Computed values

Task: estimate the RPBE at r2SCAN's lattice result for a defect pair of a titanium-on-aluminum substitution and an interstitial hydrogen atom in wurtzite AlN [P6$_{3}$mc] (Cs-symmetric defect, net charge -1).
Answer: length of the defect's H-Ti bond 1.736 Å

Task: estimate the PBEsol at r2SCAN's lattice result for Ti on Mg's site next to interstitial H in MgO [Fm-3m] (charge +1, C3v symmetry).
Answer: length of the defect's H-Ti bond 1.571 Å